Simulation summary

## ZnN2O6 (Pa-3), In-on-Zn substitution, 1 in 4
PBEsol results
lattice constant a: 7.526 Å
mean distance from the doped site to its 6 nearest neighbours: 2.191 Å
change in volume per atom: 1.251 %